First-principles data

DFT (PBEsol) predicts that Ge1 Hf1 O8 Si1 Zr1 (I-4, tetragonal) has a ΔH_mix relative to Zr2GeSiO8 (I-4) and Hf2GeSiO8 (I-4) of 0.349 meV atom⁻¹.